Formula; Symmetry; Functional; DOS(EF) [per eV per atom]
Ag3BSe4; Pmn21; r2SCAN meta-GGA; 0.72
Mn3Pt12Sb; P4/mmm; r2SCAN meta-GGA; 0.69
Co8LaP8Y3; P4/mmm; r2SCAN meta-GGA; 0.36
Ag4Au2Mg; P1; r2SCAN meta-GGA; 0.27
CuIrScTi; F-43m; r2SCAN meta-GGA; 0.89
Co2NiInC; P4/mmm; r2SCAN meta-GGA; 0.55
AuInNi2; I-4m2; r2SCAN meta-GGA; 0.50
YHfAs2; R-3m; r2SCAN meta-GGA; 0.38
YPd2Bi; Pmmn; r2SCAN meta-GGA; 0.18
B2RuTa2; P4/mnc; r2SCAN meta-GGA; 0.44
AuCu2Pd; Pmmn; r2SCAN meta-GGA; 0.27
Fe8Ge; I4/mmm; r2SCAN meta-GGA; 0.69
Al6Ga2Rh; P-62m; r2SCAN meta-GGA; 0.23
Ge2LaMg3; C2/m; r2SCAN meta-GGA; 0.41
Mn3Ti5; P4/mmm; r2SCAN meta-GGA; 0.70
MgAg6In; Amm2; r2SCAN meta-GGA; 0.30
Cu6Zn6In; Immm; r2SCAN meta-GGA; 0.19
ErMg2; P63/mmc; r2SCAN meta-GGA; 0.84
Al11Mg18; Cm; r2SCAN meta-GGA; 0.30
Y2Fe2Rh2IrB4; Fmmm; r2SCAN meta-GGA; 0.38
GeSiTe3; P-31m; r2SCAN+rVV10; 0.46
YMg2Au4Sn; R-3m; r2SCAN meta-GGA; 0.34
Ca3Au8Sb3; C2/m; r2SCAN meta-GGA; 0.28
CoGeNp; P-1; r2SCAN meta-GGA; 0.75